We ran r2SCAN+rVV10 on Zr2Sn2S7Se [P3m1] and found that its electron band mass is 0.61 m0.
When ordered Hf₀.₄Zr₀.₄Ti₀.₂O₂ [R-3m, No. 166] is calculated with r2SCAN+rVV10, the electron band mass is 3.42 m0.
When Al₃PAs₂ [P3m1, No. 156] (+1.5% equibiaxial strain in (11-20)) is calculated with PBEsol (remark: doubtful), the electron band mass is 0.33 m0.
When LiNbO3-type nickel titanate is calculated with mBJ, the electron band mass is 1.99 m0.
We ran PBE on silver thioarsenite (Ag₃AsS₃) [R3c, No. 161] (-2.4% equibiaxial strain in (0001)) (remark: doubtful) and found that its electron band mass is 0.45 m0.
We ran PBEsol on YCdInO₄ [R3m, No. 160] and found that its electron band mass is 0.20 m0.
When ordered Sn₀.₅Ge₀.₂₅Si₀.₂₅O₂ [I-4, No. 82] (+1.5% equibiaxial strain in (100)) is calculated with PBEsol, the electron band mass is 0.20 m0.
We ran SCAN on ordered Sn₀.₂₅Ge₀.₇₅Te [Cm, No. 8] (+1.2% equibiaxial strain in (001)) and found that its electron band mass is 0.17 m0.
We ran PBEsol+D3 on Mg5ZnSe6 [Cmmm] (remark: doubtful) and found that its electron band mass is 0.21 m0.
We ran r²SCAN on K3TaO8 [I-42m] (+0.8% biaxial strain in the (001) plane) and found that its electron band mass is 1.53 m0.
When GeZn2O3 [P3m1] is calculated with PBEsol, the electron band mass is 0.80 m0.
We ran PBEsol on LiScSe₂ [Pna2₁, No. 33] (with the lattice vectors of LiInSe₂) and found that its electron band mass is 2.68 m0.
When calcium selenogallate (CaGa₂Se₄) [I-4, No. 82] is calculated with r²SCAN, the electron band mass is 0.28 m0.
When KBiHf₂O₆ [Amm2, No. 38] (under an applied pressure of 8 GPa) is calculated with mBJ, the electron band mass is 1.41 m0.
We ran PBE on InBN2 [R3m] and found that its electron band mass is 0.18 m0.
When K4ZnP2 [C2221] (+1.5% biaxial strain in the (001) plane) is calculated with TPSS, the electron band mass is 0.26 m0.
When sodium tetrafluoroaurate (NaAuF₄) [I4/mcm, No. 140] (+1% equibiaxial strain in (110)) is calculated with PBEsol (remark: doubtful), the electron band mass is 2.51 m0.
We ran PBE on TiWO₅ [Pmn2₁, No. 31] (-0.8% equibiaxial strain in (001)) (remark: doubtful) and found that its electron band mass is 0.76 m0.
When TaNbO₅ [P2/m, No. 10] is calculated with PBEsol, the electron band mass is 1.32 m0.
When ScLuAl₂O₆ [P-3m1, No. 164] is calculated with WC, the electron band mass is 0.40 m0.
We ran WC on rubidium calcium bromide (RbCaBr₃) [Pm-3m, No. 221] and found that its electron band mass is 0.35 m0.
When ordered Ge₁.₅Si₁.₅N₄ [C2, No. 5] is calculated with PBE, the electron band mass is 0.37 m0.
When ordered Mg₀.₇₅Zn₀.₂₅O [Cm, No. 8] is calculated with LDA, the electron band mass is 0.31 m0.
When Sc₂TiSiO₇ [Cm, No. 8] is calculated with optB88-vdW (remark: doubtful), the electron band mass is 3.36 m0.